Computed values

The 11 O atoms (those within 4 Å of the defect) at interstitial H (charge -1; as H on metal; nearest metals Zn at 1.6 Å, Zn at 2.6 Å, Ga at 2.7 Å, Zn at 3.1 Å and In at 3.1 Å) in InGaZnO₄ (amorphous, low density, 5.24 g/cm³) was studied in r2SCAN (remark: not checked against measurements; a learned potential made the glass; usually not the lowest form at this charge; without the cell's charged background, about 0.2 eV higher per unit of positive charge), where its average initial-state O 1s core-level binding energy shift relative to the same atoms in the defect-free structure equals -0.14 eV.